Computed values

* PbSi3 [P-4m2], (101) surface: r2SCAN meta-GGA surface energy 0.7 J/m2
* Cr$_2$Ta$_2$C$_3$ [#12]: r2SCAN meta-GGA ratio of the second-greatest to the greatest of the three principal plasma energies 0.92, share of sunlight that a flat surface absorbs 45 %, transmittance of daylight through a film 10 nm thick 23 %, plasmonic quality −ε1/ε2 at 633 nm 0.00, reflectance at 633 nm 55 %, contrast of the reflectance between polarisations at 633 nm 6 points